{"compound": "cubic CsHgF3 (100) with an orthorhombic Rb2PtS2 (001) overlayer", "method": "r²SCAN+rVV10", "work of separation [J/m^2]": 1.08, "shortest interatomic distance across the interface [angstrom]": 2.70, "dipole-induced potential shift at the interface [eV]": -2.62}
{"compound": "orthorhombic K2PtS2 (011) with a monoclinic As2Te3 (201) overlayer, coincidence cell 2", "method": "r²SCAN+rVV10", "work of separation [J/m^2]": 0.262, "shortest interatomic distance across the interface [angstrom]": 3.29, "dipole-induced potential shift at the interface [eV]": 1.08}
{"compound": "cubic Au (111) with an orthorhombic IrSi (011) overlayer", "method": "r²SCAN+rVV10", "work of separation [J/m^2]": 2.44, "shortest interatomic distance across the interface [angstrom]": 2.39, "contact potential [eV]": -0.417}
{"compound": "orthorhombic ScAlO3 (001) with a cubic PbSe (110) overlayer", "method": "r²SCAN+rVV10", "work of separation [J/m^2]": 0.631, "shortest interatomic distance across the interface [angstrom]": 2.54, "dipole-induced potential shift at the interface [eV]": -0.329}
{"compound": "tetragonal CuInSe2 (103) with an orthorhombic RuP2 (010) overlayer", "method": "r²SCAN+rVV10", "work of separation [J/m^2]": 1.10, "shortest interatomic distance across the interface [angstrom]": 2.21, "dipole-induced potential shift at the interface [eV]": 0.210}
{"compound": "rhombohedral Ba3P2O8 (0001) with a cubic RbBr (100) overlayer", "method": "r²SCAN+rVV10", "work of separation [J/m^2]": 0.385, "shortest interatomic distance across the interface [angstrom]": 3.08, "dipole-induced potential shift at the interface [eV]": 0.851}
{"compound": "Fm-3m Rb2S(110) on Pm-3m TlCl(110)", "method": "r²SCAN+rVV10", "work of separation [J/m^2]": 0.703, "shortest interatomic distance across the interface [angstrom]": 2.84, "dipole-induced potential shift at the interface [eV]": -1.55}
{"compound": "hexagonal Mg (0001) with a hexagonal Sc5Si3 (0001) overlayer", "method": "r²SCAN+rVV10", "work of separation [J/m^2]": 1.64, "shortest interatomic distance across the interface [angstrom]": 2.85, "contact potential [eV]": -1.40}
{"compound": "Fm-3m MgS(100) on Fm-3m LiF(100)", "method": "r²SCAN+rVV10", "work of separation [J/m^2]": 0.300, "shortest interatomic distance across the interface [angstrom]": 2.13, "dipole-induced potential shift at the interface [eV]": 1.60}
{"compound": "CuAu (101)/C-terminated W2C (110) stack", "method": "r²SCAN+rVV10", "work of separation [J/m^2]": 2.48, "min(W_sep, 2γ_metal) [J/m^2]": 2.48, "equilibrium contact angle [deg]": 40.4, "metal–substrate distance [angstrom]": 1.85}
{"compound": "Pd (001)/SrHfO3 (001) stack", "method": "r²SCAN+rVV10", "remark": "this method failed a lab check: a work of adhesion's change between two substrates", "work of separation [J/m^2]": 1.50, "min(W_sep, 2γ_metal) [J/m^2]": 1.50, "equilibrium contact angle [deg]": 106}
{"compound": "rhombohedral Al2O3 (01-12) with a trigonal Ge2As2Te5 (0001) overlayer, coincidence cell 2", "method": "r²SCAN+rVV10", "work of separation [J/m^2]": 0.408, "shortest interatomic distance across the interface [angstrom]": 3.06, "dipole-induced potential shift at the interface [eV]": -0.271}
{"compound": "hexagonal AlB2 (0001) with a tetragonal In (101) overlayer", "method": "r²SCAN+rVV10", "work of separation [J/m^2]": 1.59, "shortest interatomic distance across the interface [angstrom]": 2.49, "contact potential [eV]": -2.14}
{"compound": "tetragonal ZrSiO4 (100) with a trigonal Nd2O3 (0001) overlayer, coincidence cell 2", "method": "r²SCAN+rVV10", "work of separation [J/m^2]": 2.11, "shortest interatomic distance across the interface [angstrom]": 1.99, "dipole-induced potential shift at the interface [eV]": -1.34}
{"compound": "P63mc CdS(10-10) on I4/mmm La2O2Te(101)", "method": "r²SCAN+rVV10", "work of separation [J/m^2]": 0.905, "shortest interatomic distance across the interface [angstrom]": 2.23, "dipole-induced potential shift at the interface [eV]": 2.38}
{"compound": "cubic Ge (110) with a cubic Na3OCl (110) overlayer, coincidence cell 2", "method": "r²SCAN+rVV10", "work of separation [J/m^2]": 1.02, "shortest interatomic distance across the interface [angstrom]": 1.77, "dipole-induced potential shift at the interface [eV]": -3.07}
{"compound": "P6/mmm YSi2(11-20) on P-3m1 Zr5Te6(11-20), fit 2", "method": "r²SCAN+rVV10", "work of separation [J/m^2]": 1.45, "shortest interatomic distance across the interface [angstrom]": 2.62, "contact potential [eV]": 0.150}
{"compound": "cubic MgS (100) with an orthorhombic BaI2 (100) overlayer", "method": "r²SCAN+rVV10", "work of separation [J/m^2]": 0.244, "shortest interatomic distance across the interface [angstrom]": 3.08, "dipole-induced potential shift at the interface [eV]": -0.262}
{"compound": "Cmcm ScGe2(010) on P4/mmm MnIr(110)", "method": "r²SCAN+rVV10", "work of separation [J/m^2]": 4.70, "shortest interatomic distance across the interface [angstrom]": 2.58, "contact potential [eV]": 0.359}
{"compound": "Fm-3m BaF2(110) on Fm-3m MgO(100)", "method": "r²SCAN+rVV10", "work of separation [J/m^2]": 0.564, "shortest interatomic distance across the interface [angstrom]": 2.29, "dipole-induced potential shift at the interface [eV]": -1.75}
{"compound": "Fd-3m TiW(110) [bcc (110)] on Fm-3m TiC(100), fit 2", "method": "r²SCAN+rVV10", "work of separation [J/m^2]": 4.37, "shortest interatomic distance across the interface [angstrom]": 2.11, "contact potential [eV]": 0.0435}
{"compound": "cubic Cr (110) with a cubic Y2C3 (110) overlayer", "method": "r²SCAN+rVV10", "work of separation [J/m^2]": 3.09, "shortest interatomic distance across the interface [angstrom]": 1.93, "contact potential [eV]": -2.02}
{"compound": "Cmcm YBO3(100) on Fm-3m PbS(100)", "method": "r²SCAN+rVV10", "work of separation [J/m^2]": 0.878, "shortest interatomic distance across the interface [angstrom]": 2.52, "dipole-induced potential shift at the interface [eV]": -0.544}
{"compound": "P4/mmm TlAlF4(001) on P4/mbm RbAlF4(001)", "method": "r²SCAN+rVV10", "work of separation [J/m^2]": 0.766, "shortest interatomic distance across the interface [angstrom]": 2.73, "dipole-induced potential shift at the interface [eV]": 1.49}
{"compound": "CoAl (110)/TaN-terminated Ta2N (10−11) stack", "method": "r²SCAN+rVV10", "work of separation [J/m^2]": 2.81, "min(W_sep, 2γ_metal) [J/m^2]": 2.81, "equilibrium contact angle [deg]": 87.0, "metal–substrate distance [angstrom]": 1.95}
{"compound": "cubic LaS (100) with a cubic Pd (100) overlayer", "method": "r²SCAN+rVV10", "work of separation [J/m^2]": 2.94, "shortest interatomic distance across the interface [angstrom]": 2.48, "contact potential [eV]": 3.09}
{"compound": "cubic Ge (100) with a cubic SrSe (100) overlayer", "method": "r²SCAN+rVV10", "work of separation [J/m^2]": 0.588, "shortest interatomic distance across the interface [angstrom]": 2.67, "dipole-induced potential shift at the interface [eV]": -1.51}
{"compound": "cubic FeSi (110) with a monoclinic SrBiO3 (10-1) overlayer", "method": "r²SCAN+rVV10", "work of separation [J/m^2]": 3.11, "shortest interatomic distance across the interface [angstrom]": 1.63, "dipole-induced potential shift at the interface [eV]": -1.58}
{"compound": "P-3m1 Cs2PtC2(10-10) on Cc Cu2SiSe3(010)", "method": "r²SCAN+rVV10", "work of separation [J/m^2]": 0.425, "shortest interatomic distance across the interface [angstrom]": 3.51, "dipole-induced potential shift at the interface [eV]": -2.18}
{"compound": "monoclinic ZrMo2O8 (001) with an orthorhombic SrSn (010) overlayer", "method": "r²SCAN+rVV10", "remark": "this method failed a lab check: work of separation", "work of separation [J/m^2]": 1.38}
{"compound": "Fm-3m ThN(111) on P63/mmc Ru(0001), fit 2", "method": "r²SCAN+rVV10", "work of separation [J/m^2]": 4.32, "shortest interatomic distance across the interface [angstrom]": 2.68, "contact potential [eV]": -1.44}
{"compound": "cubic Tl2PtCl6 (100) with a SiO2 (001) [I-42d] overlayer", "method": "r²SCAN+rVV10", "work of separation [J/m^2]": 0.935, "shortest interatomic distance across the interface [angstrom]": 2.14, "dipole-induced potential shift at the interface [eV]": 2.31}